Formula & System & Functional & Remark & O 1s binding energy relative to the average for oxygen in the defect-free film [eV] \\
\hline
amorphous InGaZnO$_4$ quenched at 270 K/ps & O atom (neighbours Ga at 1.83 Å (which has 4 O), Ga at 1.86 Å (3 O), Zn at 1.97 Å (4 O); 3.02 Å from the defect) at an O vacancy (charge 0; the missing O was bonded to 1 In, 1 Ga and 1 Zn; nearest metals Zn at 1.3 Å, Ga at 2.0 Å, In at 2.4 Å, Ga at 3.2 Å and Ga at 3.5 Å) & HSE06 ΔSCF on r2SCAN geometries & not checked against measurements; a learned potential made the glass & 0.45 \\